DFT results

Task: estimate the DFT-r2SCAN result for the (10-11) surface of Co3Ge2 in R-3m (ending in CoGe over Ge).
Answer: work function 4.7 eV

Q: What does DFT-r2SCAN give for the (0001) surface of ordered Zr₀.₇₅Ti₀.₂₅N in R-3m (terminated by half a layer of Ti, with N beneath)?
A: The work function is 3.6 eV.

Q: What does DFT-r2SCAN give for the (10-10) surface of C14 WFe₂ (terminated by half a layer of Fe, with 2 Fe and W₂Fe beneath)?
A: The work function is 4.3 eV.

Q: What does DFT-r2SCAN give for the (10-10) surface of Ca₂PdGe₃ in P6/mmm (terminated by half a layer of Ca, with PdGe beneath)?
A: The work function is 2.5 eV.

Task: estimate the DFT-r2SCAN result for the (101) surface of NdRh3Si2 in Imma (ending in half a plane of Rh over 2 Si).
Answer: work function 4.3 eV

Q: What does DFT-r2SCAN give for the (001) surface of TiNbC₂ in P4/mmm (TiC-terminated, with NbC beneath)?
A: The work function is 4.1 eV.

Q: What does DFT-r2SCAN give for the (01-12) surface of DyMo₆S₈ Chevrel phase (S-terminated, with half a layer of S and Mo beneath)?
A: The work function is 5.2 eV.

Q: What does DFT-r2SCAN give for the (0001) surface of SrAu₆In₄ in P-6 (SrAu₃In-terminated, with Au₃In₃ beneath)?
A: The work function is 3.9 eV.

Task: estimate the DFT-r2SCAN result for the (111) surface of ZrCo₄Zn in F-43m (terminated by half a layer of Zn, with Co beneath).
Answer: work function 4.2 eV

Q: What does DFT-r2SCAN give for the (001) surface of Sr2Au3InGe4 in P-4m2 (ending in Ge over AuIn)?
A: The work function is 4.7 eV.

Q: What does DFT-r2SCAN give for the (110) surface of tetragonal tungsten bronze Ba₃Ta₅O₁₅ (terminated by half a layer of Ba, with O beneath)?
A: The work function is 2.4 eV.

Task: estimate the DFT-r2SCAN result for the (111) surface of NbCoRuZn in F-43m (Co-terminated, with Nb beneath).
Answer: work function 4.2 eV

Task: estimate the DFT-r2SCAN result for the (110) surface of gamma′-Fe₃NiN (terminated by 2 Fe, with FeNiN beneath).
Answer: work function 4.0 eV

Task: estimate the DFT-r2SCAN result for the (10-10) surface of anti-NiAs-type RhB (Rh-terminated, with 2 B beneath).
Answer: work function 4.4 eV

Q: What does DFT-r2SCAN give for the (0001) surface of ZnMn4O8 in R-3m (ending in half a plane of Zn over 4 O)?
A: The work function is 5.3 eV.

Q: What does DFT-r2SCAN give for the (10-11) surface of Zr₂InC MAX phase (In-terminated, with Zr and C beneath)?
A: The work function is 3.8 eV.